Computed values

cubic PAuF₆ (Fm3̄m) / r²SCAN / volume 17.5 Å³/atom